- amorphous SiO2 with 4.1 OH per nm², reaction O-H* + ZrCp(NMe2)3 → O-Zr(C5H5)(NMe2)2* + HNMe2 (ZrCp(NMe2)3 = (cyclopentadienyl)tris(dimethylamido)zirconium) at a full inhibitor layer of (dimethylamino)trimethylsilane (bound by SiMe3(NMe2) + H* → SiC3H9* + C2H7N; 2.8 per nm²), less one molecule per cell,, 1.45 nm² cell: r2SCAN+rVV10 (remark: an unconfirmed saddle; one patch of a glass that a learned potential made; the slab has a lower form) QTAIM charge of the reacting O atom at the transition state -1.54 e, QTAIM charge of the reacting H atom at the transition state 0.57 e, QTAIM charge of the reacting Zr atom at the transition state 2.29 e, QTAIM charge of the reacting N atom at the transition state -1.23 e